First-principles data

Task: estimate the HSE06+D3(BJ) result for Ca2HFBrCl (space group I212121).
Answer: calculated energy band gap 5.47 eV

Task: estimate the HSE12 result for the (10-10) surface of TiCu2 (space group P63/mmc) (8.3 Å film).
Answer: calculated energy band gap 0.00 eV